Simulation summary

PBE predicts that Ge2Si (space group Imm2) (under 8 GPa) has a calculated Eg (direct) of 0.984 eV.
GW (G0W0@PBE) gives ScGaAl2O6 (space group R3) a calculated Eg (direct) of 6.536 eV.